Calculated properties

The (11-20) surface plane of C4 Nb1 Ta2 V1 [R-3m] (6.2 Å film) was studied in HSE12 (remark: doubtful: it includes the strain energy of another functional's geometry), where its surface energy per unit area equals 3.49 J/m^2.
Within hybrid DFT (HSE06), the (11-20) surface of Pb2SnSSe2 [P-3m1] (4.2 Å film) (remark: doubtful: it includes the strain energy of another functional's geometry) is found to have a surface energy per unit area of 0.14 J/m^2.
The (100) surface plane of Cd3 S2 Te3 Zn2 [Imm2] (8.6 Å film) was studied in DFT-LDA (remark: doubtful: it includes the strain energy of another functional's geometry), where its surface energy per unit area equals 0.38 J/m^2.
Within PET-MAD-S 1.6 (machine-learned potential), the (10-10) surface plane of Si1 Sn2 Sr6 [P-62m] (14.9 Å film) is found to have a surface energy per unit area of 0.65 J/m^2.